{"formula": "Cd interstitial in hydrogenated amorphous silicon nitride (a-SiN:H, 20 at.% H)", "case": "q = +2, ensemble mean over amorphous models, lowest-energy site in each", "xc": "r²SCAN", "remark": "the glass is a bond-switching model", "Bader charge of Cd [e]": 1.21, "spin moment of the whole cell (N↑ − N↓) [μ_B]": 0}
{"formula": "a vacancy of O at the 180° domain wall on (010) in polar orthorhombic (Pca21) HfO2", "case": "with the tetragonal pattern kept and the polar layers in register, charge +2, defect at (0.25, 0.75, 0.25) of the non-polar parent's cell, 3-fold O site, one defect per 106 Å² of wall", "xc": "HSE06 on r2SCAN+rVV10 geometries", "remark": "not checked against measurements; a lower form on the path isn't counted; uncorrected for its images' field, which can attract the wall", "defect–domain-wall binding energy (positive = attractive) [eV]": 0.338}
{"formula": "4H-silicon carbide", "case": "substitutional chlorine on the carbon site, C(h) site, total magnetization 0 μ_B (q = +3) and 1 μ_B (q = +2), metastable structure at q = +3", "xc": "r²SCAN", "remark": "such values missed their lab check", "PL FWHM (0 K, electron capture, initial charge +3) [eV]": 0.26, "FWHM at 0 K of the luminescence from hole capture by a centre of charge +2 [eV]": 0.45}
{"formula": "aqueous cleavage of the Zn-O bond of Zn(OH)(H2O)2-OZn(OH)(H2O)2 (a cluster model of an oxide of In, Ga, Zn or Sn, such as IGZO or ITO) by water (helped by NH3)", "case": "3 more waters included explicitly, 1 mol dm⁻³ etchant, proceeds by hydrolysis", "xc": "B3LYP-D4/C-PCM", "remark": "this method missed its lab check; the metal has fewer neighbors than in many solids, so may react far more easily than its film; the metal may hold too few waters; ωB97M-V's barriers on metals are below measured ones; forms with a further bridge, which can be much lower, were left out", "Gibbs free energy rise ΔG (25 °C, between the two barrier-defining points of ωB97M-V) [kJ/mol]": 70.9}
{"formula": "an N vacancy near the interface of SiO2 on the polar faces of GaN", "case": "1.3 Å into the GaN from interface 1, the Ga face, (0001), of GaN against SiO2", "xc": "HSE06", "remark": "one site in one model; a metastable level; the defect moves or rebonds away from this site; includes a wider rearrangement of the stack; its rebonding leaves an atom further out short of a bond; this method missed its lab check", "trap energy ET − EV for the +3/+2 transition, with respect to the GaN valence band [eV]": 2.05, "trap energy ET − EV for the +2/+1 transition, with respect to the GaN valence band [eV]": 1.54}
{"formula": "α-cristobalite SiO2(101) with 4.9 single Si-OH groups per nm²", "case": "reaction O-HfCl3* + H → O-HfCl2* + HCl (ligand's removal by a hydrogen atom; following O-H* + HfCl4 → O-HfCl3* + HCl; the grafted Hf is bonded to one O and one OH of the surface), 1.63 nm² supercell", "xc": "rev-vdW-DF2//r2SCAN+rVV10", "remark": "not checked against measurements; a lower path may exist; no saddle was found", "Ea from the adsorbed state [eV]": 0.73, "overall barrier height, largest energy difference between any state and a later, higher one, counting desorption [eV]": 0.73}
{"formula": "single B dopant replacing a host atom 4.4 Å under the Ru(10-11) surface", "xc": "RPBE on rescaled rev-vdW-DF2 geometries", "remark": "the same calculation in rev-vdW-DF2 missed its lab check on pure metals", "formation energy of substitutional B at the Ru site relative to BH3(g) − 3/2 H2(g) and Ru(s) [eV]": 1.03}
{"formula": "zinc-blende BP", "sg": "F-43m", "case": "Sb on P's site, neutral, 1e20 defects/cm³", "xc": "r2SCAN + T-matrix and Boltzmann transport", "remark": "this method missed its lab check", "lattice thermal conductivity reduction at room temperature [%]": 68, "extra thermal resistivity at room temperature [m K/kW]": 4.5}